DFT results

[PBEsol on HSE06 geometries] m-HfO₂, Hf-site vanadium, charge +2, spin 1/2, about C1 symmetry, nucleus: Hf with 7 O at 2.02 to 2.21 Å, 2.19 Å from the atom with the most spin (remark: hardly checked against measurements for such a metal; a lower, rearranged state exists; the isotropic part lacks core polarization): isotropic hyperfine coupling constant of ¹⁷⁷Hf = -12.7 MHz, dipolar ¹⁷⁷Hf hyperfine coupling constant T (A∥ = a_iso + 2T) = -0.53 MHz